{"formula": "sphalerite-structure Ga0.75Sc0.25N:B (4.17 at.% of cations)", "case": "zero pressure, one Ga34Sc12B2N48 SQS", "xc": "DFT-PBEsol", "remark": "not checked against measurements", "relative energy with respect to the wurtzite phase [meV per formula unit]": 39.1}
{"formula": "zinc blende AlN co-doped with 8.33% Mg and 8.33% Hf on the cation sites", "case": "zero pressure, one Al40Mg4Hf4N48 SQS", "xc": "DFT-PBEsol", "remark": "not checked against measurements", "relative energy with respect to the wurtzite phase [meV per formula unit]": 49.9}